DFT results

With LAK on r2SCAN geometries, we obtain for an O atom (bonded to 1 In and 3 Ga; 3.93 Å from the defect) at an O vacancy with one H 3.6 Å away (charge -1; as H on metal; the missing O was bonded to 1 In and 2 Ga; the metals nearest to the vacant site are In at 1.5 Å, Ga at 1.7 Å, In at 2.5 Å, Ga at 3.0 Å and Ga at 3.3 Å) in amorphous In-Ga oxide (In:Ga = 1:2) (remark: such values missed their lab check; a learned potential made the glass; metals trap two of the electrons, and in HSE06 such forms are almost never as stable as charge +1) an oxygen-17 quadrupolar coupling C_Q of 2.73 MHz.
With HSE06 ΔSCF on r2SCAN geometries, we obtain for the nearest metal to an H on metal at an O vacancy holding one H (charge -1; with two electrons trapped on metals) in low-density amorphous structure of InGaZnO4 at 5.24 grams per cubic centimetre (remark: not checked against measurements; a learned potential made the glass; some sites may ionize in a larger cell; some sites include a lasting rearrangement of the glass; most sites are probably less stable than at charge +1) a 1σ spread of the Ga 2p core-level binding-energy shift over 16 sites where that atom is Ga of 0.30 eV.
With harmonic transition-state theory on rev-vdW-DF2, we obtain for HCOOH* → HCOO* + H* on Rh(111) at a MeCp precoverage of 1.9 nm⁻² (1.57 nm² surface supercell) (remark: this method missed its lab check on clean surfaces' barriers) a log10(kf/s⁻¹) at 200 °C of 12.7, a log10(kf/s⁻¹) at 300 °C of 12.8, a log10(kf/s⁻¹) at 400 °C of 12.8 and a log10 of the reverse rate coefficient in s⁻¹ per surface site at 300 °C, for unit coverages of the reacting species of 5.5.
With GGA-PBEsol, we obtain for an ordered substitutional alloy with P occupying 1/16 of the Ge sites in germanium in Fd-3m (cell formula Ge15P, SG F-43m, charge 0, shear plane (111), shear direction [11-2], other σij = 0) a τ_true at shear strain γ = 38.5% of 3.62 GPa.